Simulation summary

## Ca2Cl3Br (P-6m2), (11-20) slab, 11.8 Å slab
PBEsol results
electron affinity: 2.12 eV

## SnGeSi5C5 (Cm)
PBEsol results
formation enthalpy: 0.57 eV atom⁻¹

## CaGaAl2As (P3m1), (11-20) slab, 6.3 Å slab
PBE results
electronic density of states near the Fermi level (within about 0.2 eV): 0.411 states/eV per atom

## Sn4PbS3Te2 (R3m), (11-20) surface, 8.6 Å film
PBEsol results
electron affinity: 3.69 eV